Simulation summary

Ca$_2$Ag$_2$Au (C2/m) | DFT (r2SCAN) | reflectivity for light of wavelength 450 nm: 60 % | reflectivity for light of wavelength 550 nm: 62 % | reflectivity for light of wavelength 633 nm: 60 % | reflectivity for light of wavelength 650 nm: 60 %
Hf$_2$C (P-3m1) | DFT (r2SCAN) | reflectivity for light of wavelength 450 nm: 33 % | reflectivity for light of wavelength 550 nm: 35 % | reflectivity for light of wavelength 633 nm: 42 % | reflectivity for light of wavelength 650 nm: 41 %